Simulation summary

DFT-r2SCAN run on TlAu₂Li [Pmma, #51], (001) facet finished: E_surf = 0.32 J/m2
r2SCAN+rVV10 run on palladium dioxide [Pnnm, #58], (120) facet finished: E_surf = 1.68 J/m2
DFT-r2SCAN run on Th₈Al₁₂La₆CaNaSi₁₂O₂₀ [R3̄m, #166], (0001) facet finished: E_surf = 0.50 J/m2
DFT-r2SCAN run on Pd₆ZrLu [Fm3̄m, #225], (331) facet finished: E_surf = 1.95 J/m2
DFT-PBEsol run on Y2PtO5 [C2/m], (101) surface finished: E_surf = 1.27 J/m2
DFT-r2SCAN run on AlSi7C7N [R3m], (01-12) surface (remark: may be polar) finished: E_surf = 3.14 J/m2
r2SCAN+U+rVV10 run on WOF₆ [Cm, #8], (310) facet finished: E_surf = 0.11 J/m2
DFT-r2SCAN run on ordered Mg₀.₅Zn₀.₅Sb₂ [P4₁, #76], (103) facet (remark: may be polar) finished: E_surf = 0.46 J/m2
DFT-r2SCAN run on MgZrIrGa [P-3], (0001) surface finished: E_surf = 1.10 J/m2
DFT-r2SCAN run on Mg2SnTa2O9 [C2/c], (001) surface finished: E_surf = 1.39 J/m2
DFT-r2SCAN run on PdCaNa₈ [Cmcm, #63], (101) facet finished: E_surf = 0.32 J/m2
DFT-r2SCAN run on SnBe₇Cu₂Te₁₀ [P4̄2₁m, #113], (001) facet finished: E_surf = 0.36 J/m2
DFT-PBEsol run on CuHfSi [Pnma, #62], (112) facet finished: E_surf = 2.12 J/m2
r2SCAN+rVV10 run on Bi₃TlTe₂I₆ [C2, #5], (110) facet finished: E_surf = 0.21 J/m2
DFT-PBEsol run on MgSi₁₀C₁₀ [R3m, #160], (112̄6) facet (remark: may be polar) finished: E_surf = 3.07 J/m2
DFT-r2SCAN run on CaGa2O4 [P21/c], (111) surface finished: E_surf = 1.26 J/m2